low-density amorphous InGaZnO$_{4}$ (4.75 g/cm³), pristine structure
functional: r²SCAN with semicore states
remark: such values missed their lab check; a learned potential made the glass
mean size of the quadrupole coupling C_Q of ⁶⁷Zn (highest of 8 quenched samples): 33.5 MHz
scatter (1σ) of the mean size of the quadrupole coupling C_Q of ⁶⁷Zn (over 8 quenched samples): 2.7 MHz
mean size of the quadrupole coupling C_Q of ⁷¹Ga (mean over 8 quenched samples): 19.0 MHz
mean size of the quadrupole coupling C_Q of ⁷¹Ga (lowest of 8 quenched samples): 17.7 MHz
mean size of the quadrupole coupling C_Q of ⁷¹Ga (highest of 8 quenched samples): 20.2 MHz
scatter (1σ) of the mean size of the quadrupole coupling C_Q of ⁷¹Ga (over 8 quenched samples): 0.9 MHz